Simulation summary

Substitutional Zn on the In site (Zn_In) in Ga₅InS₆ in P3m1 (1/4 substitution) was studied in LDA (remark: doubtful: it includes the strain energy of another functional's geometry), where its energy of substitution equals 0.70 eV. BiSc₃S₆ in P2₁/m was studied in PET-MAD-S 1.6 (machine-learned potential) (remark: without LO-TO splitting), where its ω_max(Γ) equals 349 cm^-1.